| compound | symmetry | functional | remark | computed minimum direct G0W0 band gap without excitonic effects [eV] |
|---|---|---|---|---|
| Ho₂O₂Se | P3̄m1 | G0W0@r²SCAN | 4f levels left out | 3.98 |
| ordered Hf₀.₂₅Zr₀.₇₅O₂ | P1 | G0W0@r²SCAN | - | 6.11 |
| wolframite InTaO₄ | - | G0W0@r²SCAN | - | 5.94 |
| RbPO₃ | Pnma | G0W0@r²SCAN | - | 8.71 |